Computed values

Ni3B [P1, triclinic], point defect Cu_Ni (next to 3 B and 10 Ni), 1 in 24
functional: HSE06 hybrid DFT
density of states within about 0.4 eV of the Fermi level: 0.442 states/eV per atom

Ca4Au5Si3 [Cm, monoclinic], point defect Sb_Si (site 3 of 3), 1 in 9
functional: DFT (PBEsol)
density of states within about 0.4 eV of the Fermi level: 0.343 states/eV per atom

Cu2C3S3 [P-1, triclinic], point defect Ga_C (site 1 of 3), 1 in 12
functional: r2SCAN meta-GGA
density of states within about 0.4 eV of the Fermi level: 0.238 states/eV per atom

Mn2B [I4/mcm], Co substituting for Mn, 1 in 16
functional: HSE06 hybrid DFT
density of states within about 0.4 eV of the Fermi level: 0.286 states/eV per atom
spin polarisation near the Fermi level: 19.27 %
largest spin moment on one atom: 2.952 μB